Simulation summary

DFT-HSE06 gives a (110)-oriented surface of NaSrAs [F-43m] (10.1 Å thin film) a calculated band gap of 1.44 eV. DFT-HSE06 gives the (010) surface of Cd2SeTe [Cm] (11.1 Å film) a calculated band gap of 2.07 eV. DFT-HSE06 predicts that a (100)-oriented surface of BaMnAs<sub>2</sub>O<sub>8</sub> [C2/m] (8.1 Å thin film) (remark: not the ground state) has a calculated band gap of 2.20 eV. DFT-HSE06 predicts that Zr<sub>4</sub>SeS<sub>3</sub> [C2] has a calculated band gap of 0.21 eV.